First-principles data

HSE06 on r2SCAN+rVV10 geometries predicts that a free-standing (110) film of 6 cation layers cut from tetragonal (P42/nmc) ZrO2 (indexed on a 3.6 × 3.6 × 5.2 Å cell, with 2 × (O replaced by NH) on each face per 26 Å² cell) (remark: not checked against measurements; it may have no barrier to the lower form; sensitive to the arrangement of H; only metastable; the k-mesh can miss a band edge) has an Eea relative to the bulk conduction-band edge (mean of both sides) of 1.13 eV.